Computed values

* interstitial H in amorphous Ga-Zn oxide (Ga:Zn = 1:2), charge -1, with H bonded to Zn at 1.60 Å, Zn at 1.97 Å, and 2.40 Å from the nearest O: r²SCAN (remark: a learned potential made the glass; this method's wavenumbers just missed their lab check) highest harmonic wavenumber of H 1648 cm-1, Bader charge of H -0.46 e
* benzene adsorbed on Co(0001), with a full layer of H in fcc hollows, coverage 1.19 per nm², intact: r2SCAN+rVV10 (remark: not checked against measurements) adsorption energy (negative if bound) -0.52 eV
* gas-phase ion-pair formation e⁻ + GeH2(OMe) → GeH(OMe)⁺ + H⁻ + e⁻: PBE0-D3(BJ)//ωB97X-D3(BJ) (remark: not checked against measurements) thermochemical threshold energy at 0 K 9.86 eV
* interstitial B at the coincidence interface of C54 TiSi2(001) with bcc Ta(110), one solute atom per 1.18 nm², matched at 6:15 surface cells, rotated by 10.7°, Ta strained by 1.6% and 0.2%, with a the shortest axis and c the longest: r²SCAN (remark: not checked against measurements; an idealized interface, with no sites tried inside the Ta; the conductor would break within itself first) free-surface segregation energy from an interstitial site in bulk TiSi2 (negative if bound) (solute on the Ta fracture surface) -1.09 eV